When hexagonal ZrIr in P63/mmc is calculated with DFT (PBE), the formation energy is -0.77 eV/atom.

When U5C2PS2 in R3m is calculated with r2SCAN meta-GGA, the formation energy is -1.05 eV/atom.

We ran r2SCAN+rVV10 on SiHCl3 in P63 and found that its formation energy is -1.13 eV/atom.

When orthorhombic Cs3TaS4 in Pnma is calculated with r2SCANh, the formation energy is -1.57 eV/atom.

We ran r2SCAN meta-GGA on triclinic Na3NiO3 in P-1 and found that its formation energy is -1.38 eV/atom.

We ran r2SCAN+rVV10 on ScCr3S6 in R-3 and found that its formation energy is -1.33 eV/atom.

We ran r2SCAN+rVV10 on tetragonal Sr2FeO4 in I4/mmm and found that its formation energy is -2.60 eV/atom.

We ran r2SCAN meta-GGA on orthorhombic LiLuO2 in Pca21 and found that its formation energy is -3.09 eV/atom.

When tetragonal Ti2MnFeCo4 in P4mm is calculated with r2SCAN meta-GGA, the formation energy is -0.32 eV/atom.

When half-Heusler TbPdSb is calculated with DFT (PBE), the formation energy is -1.12 eV/atom.

When monoclinic Na4PtCrSe4 in P21 is calculated with DFT (PBE), the formation energy is -0.78 eV/atom.

We ran r2SCAN meta-GGA on orthorhombic TiMn2Fe4Ga6 in Immm and found that its formation energy is -0.21 eV/atom.